Computed values

[r2SCAN+rVV10 with HSE06 band edges] hexagonal HfB₂(10-11)/orthorhombic Zn₂SnO₄(100) [spinel (110)] (remark: this method failed a lab check: a barrier's change between two metals on one substrate): Schottky barrier Φn = 0.75 eV, Schottky barrier Φp = 2.07 eV
[DFT-r2SCAN] ErZn₁₂/α-Ga₂O₃(0001) Schottky junction: specific interfacial energy = 0.23 J/m2
[r2SCAN+rVV10 with HSE06 band edges] chalcopyrite MgGeAs₂(001) on a cubic InP(100) substrate (remark: not checked against measurements): VBO (film relative to the substrate) = 0.24 eV, CBO (film relative to the substrate) = 0.37 eV
[r2SCAN with HSE06 band edges] MgRh on β-Ga2O3(001) (remark: this method failed its lab check): Schottky barrier Φn = -0.16 eV, Schottky barrier Φp = 4.34 eV
[r2SCAN+rVV10] trigonal Ta₂C(0001) covered by cubic DyH₂(111): work of interfacial separation = 2.66 J/m2, smallest cross-interface atomic separation = 1.96 Å, contact potential difference Φ(film) − Φ(substrate) = -2.01 eV
[DFT-r2SCAN] LaSi/Si(110) Schottky junction, with interfacial In: specific interfacial energy = 0.50 J/m2
[r2SCAN+rVV10] trigonal GaPO₄(10-10) covered by orthorhombic Cu₂GeTe₃(121): smallest cross-interface atomic separation = 1.85 Å
[r2SCAN+rVV10] P21/m Bi2In4S9(100) on Fm-3m NaCl(100): work of interfacial separation = 0.18 J/m2, smallest cross-interface atomic separation = 2.91 Å, interface dipole (ID) = 0.62 eV
[r2SCAN with HSE06 band edges] Re/InGaP₂(110) Schottky junction (remark: this method failed a lab check: a barrier's change between two contacts on one III–V crystal; this method failed a lab check: a barrier's change between two nitrides or other such compounds on Si or Ge): Schottky barrier Φn = 0.40 eV, Schottky barrier Φp = 1.33 eV
[r2SCAN+rVV10] Pmn21 TaIrTe4(001) on Pmmn Cu3Sn(021): work of interfacial separation = 0.66 J/m2, smallest cross-interface atomic separation = 2.56 Å, contact potential difference Φ(film) − Φ(substrate) = 0.11 eV
[r2SCAN with HSE06's opening] a-SiO₂/mostly crystalline HfO₂ interface with a 75/25 Al/W mixed-oxide layer (remark: a learned potential made the glass): computed slab bandgap = 4.155 eV
[r2SCAN+rVV10 with HSE06 band edges] hexagonal Cr₂AlC(0001)/tetragonal Zr₃GeO₈(101) (remark: this method failed a lab check: a barrier's change between two metals on one substrate): Schottky barrier Φn = 1.31 eV, Schottky barrier Φp = 4.41 eV
[r2SCAN+rVV10 with HSE06 band edges] hexagonal Zn(0001)/tetragonal ZnP₂(001) (remark: this method failed a lab check: a barrier's change between two metals on one substrate): Schottky barrier Φn = 0.92 eV, Schottky barrier Φp = 1.21 eV
[r2SCAN+rVV10 with HSE06 band edges] Fm-3m Ir2P(111) on P21/m Zn3Mo2O9(001) (remark: this method failed a lab check: a barrier's change between two metals on one substrate): Schottky barrier Φn = 1.84 eV, Schottky barrier Φp = 2.56 eV
[DFT-r2SCAN] HfO₂ with a crystalline Ir₃Mo metal gate, with 4.5 interfacial O atoms per nm² (remark: a learned potential made the glass; this method failed its lab check): effective metal work function = 5.421 eV
[DFT-r2SCAN] crystalline Nb3Au on amorphous HfSiO4 (remark: a learned potential made the glass): workfunction of the detached gate metal = 4.301 eV, ideal work of separation with unrelaxed surfaces = 1.833 J/m2
[r2SCAN+rVV10] P4/nmm ZrSiSe(001) on Pm-3m KMgH3(100): smallest cross-interface atomic separation = 3.28 Å, interface dipole (ID) = 1.20 eV
[r2SCAN+rVV10] orthorhombic antiperovskite Ba₃GeO(010) covered by TaN(10-11) (P-62m): smallest cross-interface atomic separation = 1.87 Å, interface dipole (ID) = 2.04 eV
[a dielectric-dependent hybrid with spin–orbit coupling] interface of β-Al₁.₂₅In₀.₅Ga₀.₂₅O₃ with β-(Al₀.₁₂₅Ga₀.₈₇₅)₂O₃ grown on β-Al₁.₂₅In₀.₅Ga₀.₂₅O₃(010) (remark: this method failed a lab check: barrier for holes): VBO (first layer relative to the second layer) = -0.188 eV
[r2SCAN+rVV10] fcc Al(110) covered by orthorhombic LaScO₃(100) (remark: this method missed its lab check): out-of-plane static permittivity of the film's bulk crystal = 28.2, optical dielectric constant of the film's bulk crystal along the film normal = 4.65
[r2SCAN+rVV10] β-Lu₂Si₂O₇(110) covered by hexagonal TiB₂(10-12): smallest cross-interface atomic separation = 1.95 Å, interface dipole (ID) = -0.07 eV
[r2SCAN with HSE06 band edges] crystalline MoTiC2 on amorphous Al2O3 (remark: a learned potential made the glass; doubtful): Schottky barrier Φp = 3.909 eV
[DFT-r2SCAN] Al₂O₃ with a RhRu metal gate (remark: a learned potential made the glass; this method failed a lab check: effective work function on HfO₂): effective metal work function = 4.548 eV
[HSE06 with spin–orbit coupling] interface of InAlSb (In content 81.25%) with InAs₀.₁₂₅P₀.₁₂₅Sb₀.₇₅ grown on In₀.₈₁₂₅Al₀.₁₈₇₅Sb(001) (remark: a layer has next to no gap): CBO (second layer relative to the first layer) = -0.463 eV, VBO (first layer relative to the second layer) = -0.015 eV, computed band gap Eg of the first layer = 0.423 eV, computed band gap Eg of the second layer = -0.055 eV